- single Br dopant replacing a host atom 1.8 Å under the Ir(100) surface, Br relaxes off the site: rev-vdW-DF2 (remark: the real surface reconstructs, unlike this one; metastable, as the impurity lies over 1 eV lower away from the site) Br z-coordinate relative to the top atoms of the clean slab (positive towards vacuum) -0.68 Å, Br displacement from the ideal lattice site 1.14 Å, Br–Ir nearest-neighbour distance 2.39 Å, Bader charge on Br 0.03 e, maximum atomic displacement d_max in the host 0.35 Å